{"formula": "4H-SiC", "sg": "P63mc", "case": "Al on Si's site next to a vacancy of C, in its lowest form at each charge", "xc": "DFT-r2SCAN", "remark": "not checked against measurements", "algebraically smallest eigenvalue of P_ij, the elastic dipole tensor, in the 0 charge state (positive if the crystal expands) [eV]": -2.9, "intermediate eigenvalue of the elastic dipole tensor in charge state 0 (positive for lattice expansion) [eV]": -1.6, "largest principal value of the elastic dipole tensor in charge state 0 (positive for lattice expansion) [eV]": 11.3}